Computed values

formula	system	theory	remark	result
ZrCp(NMe2)3 adsorbed on W(110), with half a layer of O in threefold hollows (2×1)	coverage 0.88 per nm², intact	r2SCAN+rVV10	at best metastable, as a reacted form is lower in r2SCAN+rVV10	shortest N(adsorbate)-W(surface) bond length 2.38 Å; shortest Zr(adsorbate)-O(surface) bond length 2.19 Å; largest change in Zr–N bond distance upon adsorption 0.315 Å; largest change in Zr–C bond distance upon adsorption 0.099 Å; largest change in C–N bond distance upon adsorption 0.032 Å
HNMe2 adsorbed on bare tetragonal W2N(001), of the β-Mo2N type	coverage 0.68 per nm², intact	rev-vdW-DF2	the surface is metastable, as it has a lower form	shortest N(adsorbate)-W(surface) bond length 2.28 Å